First-principles data

ZnO, P_{O}, neutral charge state, 1 unpaired electron, defect concentration 1 × 10²⁰ cm⁻³ by PBEsol (partly with r2SCAN force constants) + T-matrix and Boltzmann transport (remark: the same calculation in r2SCAN missed its lab check; leaves out scattering by the defect's spin or reorientation; the change in the bonds probably reaches beyond the atoms calculated; the longest shear waves are probably too slow; sensitive to a small gap between the defect's levels) → average phonon-defect scattering rate at 0.5 THz 0.24 ns⁻¹, average phonon-defect scattering rate at 1 THz 3.2 ns⁻¹